DFT results

| compound | symmetry | case | functional | theoretical band gap [eV] |
|---|---|---|---|---|
| ordered Sn$_{0.25}$Si$_{0.75}$ | P$\bar{4}$m2 | uniaxial [100] strain of +3%, laterally clamped | revM11 | 4.4 |